At the DFT (PBE) level, GaAlIn6S8 in Amm2 (under biaxial strain of +2.4% in the (010) plane) shows a total energy per atom referenced to zero strain of 4.523 meV/atom and a mean in-plane stress σ∥ (positive = tensile) of 1.117 GPa.
According to PET-OMat-S+D3(BJ) (machine-learned potential), laitakarite (Bi4Se3) (under biaxial strain of +1% in the (11-20) plane) has a total energy per atom referenced to zero strain of 1.102 meV/atom and a mean in-plane stress σ∥ (positive = tensile) of 0.593 GPa.
At the PET-OMAD-S (machine-learned potential) level, Bi3Ga2In in P3m1 (under biaxial strain of +1.5% in the (10-10) plane) shows a total energy per atom referenced to zero strain of 2.765 meV/atom and a mean in-plane stress σ∥ (positive = tensile) of 0.901 GPa.
At the PET-MAD-S 1.6 (machine-learned potential) level, Nb2ZrHf2N5 in I4mm (under biaxial strain of +1.6% in the (100) plane) shows a total energy per atom referenced to zero strain of 7.574 meV/atom and a mean in-plane stress σ∥ (positive = tensile) of 6.526 GPa.
According to SevenNet-0 (machine-learned potential), SnSi3C2Ge2 in Pm (-1.6% biaxial strain in the (010) plane) has a total energy per atom referenced to zero strain of 4.695 meV/atom and a mean in-plane stress σ∥ (positive = tensile) of -2.855 GPa.
According to PET-OMat-S (machine-learned potential), LiNa2ClBr2 in P3m1 (under biaxial strain of -3% in the (0001) plane) has a total energy per atom referenced to zero strain of 6.293 meV/atom and a mean in-plane stress σ∥ (positive = tensile) of -1.465 GPa.
According to r2SCAN meta-GGA, AlGaZnO4 in Imma (under biaxial strain of +4.5% in the (100) plane) has a total energy per atom referenced to zero strain of 48.52 meV/atom and a mean in-plane stress σ∥ (positive = tensile) of 16.68 GPa.
According to SevenNet-l3i5 (machine-learned potential), 21R-SiC in R3m (under uniaxial strain of +3% in the [1-100] direction) has a total energy per atom referenced to zero strain of 9.529 meV/atom and a stress along the uniaxial loading direction (positive for tension) of 9.814 GPa.
At the PET-OMat-S (machine-learned potential) level, Ga5CoTb in P4/mmm (under biaxial strain of +2.4% in the (100) plane) shows a total energy per atom referenced to zero strain of 11.06 meV/atom and a mean in-plane stress σ∥ (positive = tensile) of 3.920 GPa.
At the r2SCAN meta-GGA level, Au5Ba in P6/mmm (+4.5% strain along [1-100], no Poisson relaxation) shows a total energy per atom referenced to zero strain of 10.67 meV/atom and a stress along the uniaxial loading direction (positive for tension) of 3.454 GPa.
According to DFT (PBEsol), Ni2PtCo2 in R3m (+2.4% equibiaxial strain in (0001), other strain components zero) (remark: doubtful) has a total energy per atom referenced to zero strain of 23.06 meV/atom.
At the PET-OMat-S (machine-learned potential) level, Ge4Si5C5 in Cm (under uniaxial strain of -3.6% in the [100] direction) shows a total energy per atom referenced to zero strain of 8.185 meV/atom and a stress along the uniaxial loading direction (positive for tension) of -5.282 GPa.